DFT results

compound, case, method, remark, "electron trapping cross-section at room temperature, direct multiphonon mechanism, trap charge 0 before capture [cm²]"
m-HfO₂, "tin dopant on a hafnium site complexed with an oxygen vacancy defect (Sn_Hf–Vac_O), on O bonded to 3 Hf at 2.08 Å on average, magnetization 0 μB per cell at charge 0 and 1 μB per cell at charge -1", DD-r2SCAN + one-dimensional multiphonon theory with HSE06 coupling, "from an extrapolated curve; near or past the s-wave limit, so it only shows fast capture; such values missed their lab check badly, and real capture can be far faster", 2.4e-14